{"compound": "GeH₄ on hydroxylated h-La₂O₃(0001) (10.0 OH/nm²)", "system": "coverage 0.83 per nm², intact", "method": "r²SCAN+rVV10", "remark": "one of several forms of this termination; the surface is metastable, as it has a lower form", "shortest bond from adsorbate H to surface La [Å]": 2.90, "largest change in Ge-H bond length on adsorption [Å]": 0.006}